PBEsol on r2SCAN geometries run on PtAl2 (platinum dialuminide) (Fm-3m, cubic), Mo in solid solution, Δμi ≤ 0 and vacancy E_f ≥ 0 as the only bounds on the rich limits, no limits from other compounds (remark: the same calculation in r2SCAN missed its lab check) finished: equilibrium activation energy for diffusion by the Al vacancy mechanism, relative to its most stable site (Pt-rich limit) = 2.64 eV, equilibrium activation energy for diffusion by the Al vacancy mechanism, relative to its most stable site (Al-rich limit) = 4.48 eV
DFT (r2SCAN) run on Al3Sc (Pm-3m), dissolved Ca, rich limits set by the pure elements or spontaneous vacancies, ignoring other compounds (remark: this method missed its lab check) finished: equilibrium activation energy for diffusion by the Al vacancy mechanism, relative to its most stable site (Al-rich limit) = 5.12 eV, equilibrium activation energy for diffusion by the Al vacancy mechanism, relative to its most stable site (Sc-rich limit) = 1.86 eV